Simulation summary

r²SCAN+U gives Mo₂LaF₁₁ in Ibam a volume of 15.0 Å³ per atom.